Computed values

compound & symmetry & method & density [g/cm³] & energy above competing phases [meV/atom] \\
\hline
ZnNi$_{2}$GeO$_{5}$ & No. 12 & r2SCAN+U & 6.19 & 35 \\